DFT results

HISS predicts that ScY3La3Se8 (space group #166) has a DOS within ~0.4 eV of EF of 0.389 states/eV per atom.
HISS predicts that nickel-site iron in NiMgSi (space group #62) (1 out of 8) has a DOS within ~0.4 eV of EF of 0.233 states/eV per atom.
DFT (PBEsol) gives SnAu4SiSb2 (space group #74) a DOS within ~0.4 eV of EF of 0.410 states/eV per atom and an ω_max(Γ) of the simulation cell of 243.9 cm^-1.
optB86b-vdW gives iron-site hafnium in Heusler FeCo2Si (1 out of 8) a DOS within ~0.4 eV of EF of 1.080 states/eV per atom, a spin polarisation near the Fermi level of -63.00 %, a total spin moment per cell of 36.94 μ_B and a max. atomic spin moment ms of 2.688 μ_B.
r2SCAN meta-GGA predicts that gallium-site mercury in GaZr4Sb (space group #124) (1 out of 4) has a DOS within ~0.4 eV of EF of 0.672 states/eV per atom.
r²SCAN+SOC predicts that a neutral missing strontium atom (next to 12 Al, 3 Ca and 1 Sr) in Al8CaSr3 (space group #8) (36-atom simulation cell) has a DOS within ~0.4 eV of EF of 0.469 states/eV per atom.
DFT (PBEsol) predicts that a neutral missing hafnium atom (site 2 of 2) in GaZnHf4N2 (space group #187) (32-atom simulation cell) has a DOS within ~0.4 eV of EF of 0.383 states/eV per atom.
HSE06 hybrid DFT gives YRhGa (space group Pnma) a DOS within ~0.4 eV of EF of 0.488 states/eV per atom.
DFT (PBEsol) predicts that a neutral missing boron atom in CoFeLaB2 (space group #119) (25-atom simulation cell) has a DOS within ~0.4 eV of EF of 0.759 states/eV per atom, a spin polarisation near the Fermi level of -18.02 %, a total spin moment per cell of 2.4 μ_B and a max. atomic spin moment ms of 1.096 μ_B.
TM gives NbVAu (space group Cmmm) a DOS within ~0.4 eV of EF of 0.779 states/eV per atom and an energy relative to the composition-weighted average of Nb2Au and V2Au in their Fmmm forms of 19.60 meV per atom.
r2SCAN meta-GGA gives a neutral missing platinum atom (next to 4 Mn and 8 Pt) in Pt6CoMn (space group #123) (32-atom simulation cell) (remark: not the ground state) a DOS within ~0.4 eV of EF of 0.749 states/eV per atom, a spin polarisation near the Fermi level of -5.14 % and a max. atomic spin moment ms of 4.200 μ_B.
vdW-DF-cx predicts that Sn4GeSi7 (space group #8) has a DOS within ~0.4 eV of EF of 0.092 states/eV per atom.
r2SCAN meta-GGA predicts that tantalum-site molybdenum in Ru3TaB (space group #221) (1 out of 8) has a DOS within ~0.4 eV of EF of 0.318 states/eV per atom.
r2SCAN meta-GGA predicts that a neutral indium antisite on the nickel site in InAu2Ni (space group #123) (32-atom simulation cell) has a DOS within ~0.4 eV of EF of 0.462 states/eV per atom.
r²SCAN+SOC predicts that Pt substituting for Sb in rhombohedral Sb (space group R-3m) (1 in 32) has a DOS within ~0.4 eV of EF of 0.303 states/eV per atom.
r2SCAN meta-GGA predicts that Au2AgGe (space group #63) has a DOS within ~0.4 eV of EF of 0.296 states/eV per atom.
TM gives LiUFe4P4 (space group Cmmm) a DOS within ~0.4 eV of EF of 0.753 states/eV per atom.
HSE06 hybrid DFT gives a neutral Sc-on-Pd antisite in ScPdP (space group P31m) (27-atom cell) a DOS within ~0.4 eV of EF of 0.301 states/eV per atom.
DFT (PBEsol) gives GaNi2S3 (space group #9) a DOS within ~0.4 eV of EF of 0.754 states/eV per atom, a Hill shear modulus of 22.30 GPa, an E_Hill of 62.48 GPa, a νH of 0.401, a longitudinal acoustic velocity (polycrystalline average) of 5.348 km/s and a S-wave velocity of the polycrystalline material of 2.176 km/s.
HSE03 gives a neutral barium self-interstitial in Ti4BaS8 (space group #166) (26-atom simulation cell) a DOS within ~0.4 eV of EF of 0.483 states/eV per atom.
r2SCAN meta-GGA predicts that Mo2MgSi2 (space group #127) has a DOS within ~0.4 eV of EF of 0.188 states/eV per atom.
HSE06 hybrid DFT gives V16SiC4 (space group #12) a DOS within ~0.4 eV of EF of 0.482 states/eV per atom.
HSEsol predicts that Co4LiZnGe2 (space group P4/mmm) has a DOS within ~0.4 eV of EF of 0.197 states/eV per atom.
DFT (PBEsol) gives LaB2C (space group #166) a DOS within ~0.4 eV of EF of 0.305 states/eV per atom.
SOGGA gives a neutral C interstitial in NbTi5Si6 (space group Immm) (24-atom cell) (remark: doubtful: the average over energy may be far from the value at the Fermi level itself, and can even change the other way) a DOS within ~0.4 eV of EF of 0.611 states/eV per atom.
DFT (PBEsol) gives Hf2Ni2SiGe3 (space group Pm) a DOS within ~0.4 eV of EF of 0.308 states/eV per atom and an energy relative to the composition-weighted average of HfNiSi2 and HfNiGe2 in their Cmcm forms of 8.700 meV per atom.
HSE06 hybrid DFT predicts that Cu2AuMg (space group #123) has a DOS within ~0.4 eV of EF of 0.252 states/eV per atom.
HSE06 hybrid DFT predicts that Co3LuB2 (space group #191) has a DOS within ~0.4 eV of EF of 0.312 states/eV per atom.
r2SCAN meta-GGA gives Al substituting for Si in Ni7Si (space group Fm-3m) (1 in 4) a DOS within ~0.4 eV of EF of 0.911 states/eV per atom, a total spin moment per cell of 15.05 μ_B and a max. atomic spin moment ms of 0.846 μ_B.
DFT (PBEsol) predicts that a neutral Se-on-Ag antisite in a sheet of AgSeO3 (20-atom cell) has a DOS within ~0.4 eV of EF of 0.213 states/eV per atom.
r²SCAN+SOC gives a neutral missing platinum atom (next to 4 Mg and 8 Pt) in BiPt6Mg (space group #123) (32-atom simulation cell) a DOS within ~0.4 eV of EF of 0.491 states/eV per atom.
SCAN+rVV10 gives ruthenium-site palladium in B2 AlRu (1 out of 16) a DOS within ~0.4 eV of EF of 0.686 states/eV per atom.